Calculated properties

Compound, Space group, Method, Remark, Result
TiSnO, P3m1, MACE-MPA-0 (machine-learned potential), doubtful: it relaxed to a cell whose proportions differ from the given one's by over 8%, C44 6.71 GPa; isotropic Poisson ratio (VRH) 0.350
Nb3VO8 (niobium vanadium oxide), "C2/m, #12", PBEsol, -, mean distance d_avg of the 6 nearest atoms from the Nb site 2.018 angstrom